First-principles data

Rh1 Ru5 (space group Pmm2, no. 25) / DFT (PBEsol) / density of states within about 0.4 eV of the Fermi energy: 0.910 states/eV per atom
AlB2-type TaB$_{2}$ (space group P6/mmm, no. 191), neutral B vacancy, periodic cell with 24 atoms / DFT (r2SCAN) / density of states within about 0.4 eV of the Fermi energy: 0.251 states/eV per atom